When Sn_As in zinc-blende indium(III) arsenide (space group F-43m) (charge state +1, 2 unpaired electrons, free-carrier scattering neglected, defect concentration 1 × 10²⁰ cm⁻³) is calculated with PBEsol (partly with r2SCAN force constants) + T-matrix and Boltzmann transport (remark: the same calculation in r2SCAN missed its lab check on dopants that give free carriers; the defect's scattering is probably a little low; leaves out scattering by the defect's spin or reorientation; rough, as its electronic state depends on the k-points; the host's gap nearly or wholly closes in this functional), the mean inverse phonon lifetime at 0.5 THz from defect-induced force-constant changes alone is 0.33 ns⁻¹, the mean inverse phonon lifetime at 1 THz from defect-induced force-constant changes alone is 21 ns⁻¹, the mean inverse phonon lifetime at 1.5 THz from defect-induced force-constant changes alone is 71 ns⁻¹ and the mean inverse phonon lifetime at 2 THz from defect-induced force-constant changes alone is 69 ns⁻¹.

We ran DFT (PBEsol) on the band of the rock of CH2 bonded to C and Mo (mixed with the rock of CH3 bonded to C; one mode per cell) at the reacting site after the step O-MoCl4* + BEt3 → O-MoEtCl3* + BEt2Cl (earlier: MoCl5 binds at O-H and loses Cl as HCl) on α-cristobalite SiO2(101) surface with 4.9 single silanol groups per nm² (in-plane cell area of 1.6 nm²) (remark: not checked against measurements; the product may have lower forms) and found that its IR band intensity per simulation cell (electric field along the surface normal) is 0.0 km/mol.